trigonal Zr3S4Te2 [P-3m1], +1% biaxial strain parallel to (0001), zero out-of-plane strain; r²SCAN+rVV10; average DOS within approximately ±0.2 eV of the Fermi level: 0.182 states/eV per atom; energy relative to the unstrained structure: 2.149 meV/atom; half-trace of the in-plane stress tensor (compression negative): 1.274 GPa